SiH$_{3}$N(CH$_{3}$)$_{2}$ on Si-terminated C54 TiSi$_{2}$(111) with preadsorbed CH$_{3}$ (8.8 nm⁻²), periodic surface cell of 1.36 square nanometres
functional: RPBE//rev-vdW-DF2
remark: the same calculation in rev-vdW-DF2 missed its lab check on clean surfaces; the surface itself rearranges; an adsorbed state may be short-lived; it may split as it lands; may include a further rebuilding of the surface; it binds differently on the clean surface
adsorption energy relative to that on the clean surface (positive = destabilized): 0.24 eV

HCOOH adsorbed on Ru(10$\bar{1}$5) with an O precoverage of 8.9 nm⁻², periodic surface cell of 1.35 square nanometres
functional: RPBE//rev-vdW-DF2
remark: the same calculation in rev-vdW-DF2 missed its lab check on clean surfaces; an adsorbed state may be short-lived; the search may have missed a lower arrangement of the layer
adsorption energy relative to that on the clean surface (positive = destabilized): 0.27 eV